{"compound": "rock-salt cadmium sulfide", "system": "vanadium replacing cadmium, 6.25% V", "method": "PBEsol", "remark": "doubtful: the moment doesn't fit the electron count, so bands are partly filled on this k-mesh", "total magnetization of the cell [μB]": 2.778, "max. atomic spin moment ms [μB]": 2.305}
{"compound": "potassium hexachloromanganate(II)", "space_group": "Im-3m", "system": "sulfur replacing chlorine, 1 in 18", "method": "r2SCAN", "total magnetization of the cell [μB]": 14, "max. atomic spin moment ms [μB]": 4.571}
{"compound": "ordered AlAs0.5Sb0.5", "space_group": "P3m1", "system": "neutral arsenic-site vacancy (site 1 of 2), 32-atom cell", "method": "HSE06", "remark": "doubtful", "total magnetization of the cell [μB]": 0.500, "max. atomic spin moment ms [μB]": 0.058}
{"compound": "ordered Na0.8Li0.2I", "space_group": "Immm", "system": "neutral iodine-site vacancy (site 1 of 3), 50-atom cell", "method": "r2SCAN+D3(BJ)-ATM", "total magnetization of the cell [μB]": 1, "max. atomic spin moment ms [μB]": 0.038}
{"compound": "ordered Rb0.5K2.5As", "space_group": "P3m1", "system": "neutral potassium-site vacancy (next to 3 As, 3 K and 3 Rb), 24-atom cell", "method": "r2SCAN+D3(BJ)-ATM", "total magnetization of the cell [μB]": 0.999, "max. atomic spin moment ms [μB]": 0.226}
{"compound": "RaSrBr4", "space_group": "R-3m", "system": "neutral bromine-site vacancy (4-fold site), 24-atom cell", "method": "TASK", "total magnetization of the cell [μB]": 0.998, "max. atomic spin moment ms [μB]": 0.025}
{"compound": "Ca2HfThBr12", "space_group": "Pmm2", "system": "neutral bromine-site vacancy (site 8 of 8), 32-atom cell", "method": "r2SCAN+rVV10", "total magnetization of the cell [μB]": 0.999, "max. atomic spin moment ms [μB]": 0.227}
{"compound": "ordered Mg0.75Hg0.25Se", "space_group": "Pmn21", "system": "silver replacing mercury, 1 in 4", "method": "r2SCAN", "total magnetization of the cell [μB]": 0.993, "max. atomic spin moment ms [μB]": 0.174}
{"compound": "Cs2YbCl4", "space_group": "I4/mmm", "system": "neutral Cs vacancy, 35-atom cell", "method": "SOGGA", "remark": "4f moments left out", "total magnetization of the cell [μB]": 0.998, "max. atomic spin moment ms [μB]": 0.070}
{"compound": "Co2NiCuAl4", "space_group": "P4/mmm", "system": "neutral nickel-site vacancy, 32-atom cell", "method": "BEEF-vdW", "remark": "doubtful", "total magnetization of the cell [μB]": 3.721}
{"compound": "Ga5AlN5As", "space_group": "P3", "system": "neutral nitrogen-site vacancy (site 3 of 3), 36-atom cell", "method": "r2SCAN", "total magnetization of the cell [μB]": 1, "max. atomic spin moment ms [μB]": 0.133}
{"compound": "ordered In0.75Al0.25As", "space_group": "Cm", "system": "neutral indium-site vacancy (site 2 of 6), 48-atom cell", "method": "PBEsol", "remark": "doubtful: it relaxed to a cell whose proportions differ from the given one's by over 8%", "total magnetization of the cell [μB]": 0.555, "max. atomic spin moment ms [μB]": 0.060}
{"compound": "Fe7Pt", "space_group": "Im-3m", "system": "neutral iron-site vacancy (next to 6 Fe and 2 Pt), 32-atom cell", "method": "HSE06", "total magnetization of the cell [μB]": 81.94, "max. atomic spin moment ms [μB]": 3.265}
{"compound": "CaCr2Se4", "space_group": "P2/m", "system": "bromine replacing selenium (4-fold site), 1 in 16", "method": "r2SCAN+rVV10", "total magnetization of the cell [μB]": 25, "max. atomic spin moment ms [μB]": 3.427}
{"compound": "AsOF", "space_group": "Pna21", "system": "tin replacing arsenic, 1 in 8", "method": "BEEF-vdW", "total magnetization of the cell [μB]": 1, "max. atomic spin moment ms [μB]": 0.363}
{"compound": "fergusonite gadolinium niobate", "system": "copper replacing niobium, 12.5% Cu", "method": "PBEsol", "total magnetization of the cell [μB]": 56, "max. atomic spin moment ms [μB]": 6.867}